Calculations on neutral Bi_Tl (site 1 of 2) in ScTl2BiSe4 (P2/m) (32-atom cell) with DFT-PBEsol yield a computed electronic gap between occupied and empty levels of 0.000 eV.
With hybrid DFT (HSE06), we obtain for neutral Sn_As in LiSnAs (R-3m) (24-atom cell) a computed electronic gap between occupied and empty levels of 0.000 eV.
With DFT-PBEsol, we obtain for Ru_Ta in fergusonite YTaO4 (C2/c) (1 in 4) a computed electronic gap between occupied and empty levels of 0.314 eV.
With hybrid DFT (HSE06), we obtain for In_Hg (site 1 of 3) in Hg5Zn2Te7 (F222) (1 in 10) a computed electronic gap between occupied and empty levels of 0.000 eV.
Calculations on a neutral Si-on-Ge antisite (site 2 of 4) in SnGe6Si (Amm2) (32-atom cell) with DFT (r2SCAN) yield a computed electronic gap between occupied and empty levels of 0.000 eV.
Calculations on SrRu2O6 (P-31m) with hybrid DFT (HSE06) yield a computed electronic gap between occupied and empty levels of 0.099 eV.
With DD-RSH-CAM, we obtain for Sn substituting for I (site 3 of 4) in BaPdI4O12 (P1) (25% Sn) a computed electronic gap between occupied and empty levels of 2.872 eV, a total spin moment per cell of 1 μ_B and a largest atomic spin magnetic moment of 0.672 μ_B.
Calculations on neutral Li_Ca in LiCa2NSe (P4/mmm) (40-atom cell) with HSE12 yield a computed electronic gap between occupied and empty levels of 0.000 eV.
With DFT (r2SCAN), we obtain for neutral V_Sn (next to 2 Si and 2 Sn) in ordered Sn0.5Ge0.125Si0.375 (Amm2) (32-atom cell) a computed electronic gap between occupied and empty levels of 0.000 eV.
Calculations on neutral V_Au in K2AuAgO4 (Amm2) (32-atom cell) with DD-RSH-CAM yield a computed electronic gap between occupied and empty levels of 2.050 eV, a total spin moment per cell of 3 μ_B and a largest atomic spin magnetic moment of 0.917 μ_B.
Calculations on Ru_Si in beta-WSi2 (5.56% Ru) with OFR2 yield a computed electronic gap between occupied and empty levels of 0.000 eV.
With BLYP, we obtain for neutral V_Se (next to 3 Ba, 1 Ca and 2 Sr) in ordered Ba0.5Sr0.25Ca0.25Se (P2/m) (32-atom cell) a computed electronic gap between occupied and empty levels of 0.000 eV.
With B1WC, we obtain for a neutral Al-on-P antisite (site 5 of 6) in In6AlP6Sb (R3m) (42-atom cell) (remark: doubtful: the moment doesn't fit the electron count, so bands are partly filled on this k-mesh) a computed electronic gap between occupied and empty levels of 0.000 eV, a total spin moment per cell of 1 μ_B and a largest atomic spin magnetic moment of 0.128 μ_B.
With r2SCAN+D3(BJ), we obtain for Ta_Mo in Mo3Se4 (R-3) (1 in 12) a computed electronic gap between occupied and empty levels of 0.000 eV.
Calculations on neutral V_I (site 2 of 4) in a sheet of ordered Zr0.5Ti0.5I2 (36-atom cell) with HISS yield a computed electronic gap between occupied and empty levels of 1.108 eV, a total spin moment per cell of 1 μ_B and a largest atomic spin magnetic moment of 1.669 μ_B.
With hybrid DFT (HSE06), we obtain for Cd_Ga (site 2 of 3) in Ga3Al3AsSb5 (P3m1) (1 in 12) a computed electronic gap between occupied and empty levels of 0.000 eV.
With DFT-PBEsol, we obtain for Te_As (site 1 of 4) in ordered GaAs0.625Sb0.375 (Pmm2) (1 in 10) a computed electronic gap between occupied and empty levels of 0.000 eV.
With r2SCAN+D3(BJ)-ATM, we obtain for a neutral Ga vacancy in WGa4 (Im-3m) (40-atom cell) a computed electronic gap between occupied and empty levels of 0.000 eV.
With hybrid DFT (HSE06), we obtain for neutral V_H in Mg2RuH6 (Fm-3m) (72-atom cell) a computed electronic gap between occupied and empty levels of 1.374 eV, a total spin moment per cell of 1 μ_B and a largest atomic spin magnetic moment of 0.149 μ_B.
With DFT-PBEsol, we obtain for neutral V_In (site 1 of 4) in In4Ga2PAs5 (P1) (36-atom cell) a computed electronic gap between occupied and empty levels of 0.000 eV.
With DFT (LDA), we obtain for a neutral Hg-on-Te antisite (site 4 of 5) in Hg7Se2Te5 (Cm) (42-atom cell) a computed electronic gap between occupied and empty levels of 0.000 eV.
With SCAN+rVV10, we obtain for Pb_In in RbInAs (C2/m) (1 in 12) a computed electronic gap between occupied and empty levels of 0.000 eV.
Calculations on neutral Ga_In (site 5 of 5) in In5GaNAs5 (P1) (24-atom cell) with AM05 yield a computed electronic gap between occupied and empty levels of 0.000 eV.
With hybrid DFT (HSE06), we obtain for neutral Cu_i in NaSrCuF6 (P312) (27-atom cell) a computed electronic gap between occupied and empty levels of 0.000 eV, a total spin moment per cell of 5 μ_B and a largest atomic spin magnetic moment of 1.037 μ_B.